Simulation summary

| Crystal | Symmetry | Theory | VB1–VB2 splitting [eV] |
|---|---|---|---|
| Mg3Hf2ZrN6 | C2/m | r2SCAN meta-GGA | 0.00 |
| Ba2CrN3 | P-1 | r2SCAN meta-GGA | 1.13 |
| Pb4SnF10 | R-3m | r2SCAN meta-GGA | 1.07 |
| BaBSe3 | P21/c | r2SCAN+rVV10 | 0.00 |
| La3GaOS5 | Pnma | r2SCAN meta-GGA | 0.19 |
| ordered Ga0.5Al0.5Sb | P-4m2 | r2SCAN+rVV10 | 0.00 |
| KCaSbI6 | P312 | r2SCAN+rVV10 | 0.22 |
| cubic double perovskite Sr2ZnMoO6 | - | r2SCAN meta-GGA | 0.00 |
| Cs2KMg2Br7 | I4/mmm | r2SCAN+rVV10 | 0.00 |
| C15H18O3S2 | Cc | r2SCAN+rVV10 | 0.00 |
| marcasite iron ditelluride | - | r2SCAN meta-GGA | 0.61 |
| ordered NaAuSe0.5S0.5 | Amm2 | r2SCAN meta-GGA | 1.51 |
| Cs2LiAuCl6 | I4/mmm | r2SCAN+rVV10 | 0.00 |
| C3H9Br3P2 | P21/c | r2SCAN+rVV10 | 0.06 |
| AgGe2AsS6 | C2/c | r2SCAN meta-GGA | 0.30 |
| strontium tungstate | Cmc21 | r2SCAN meta-GGA | 0.00 |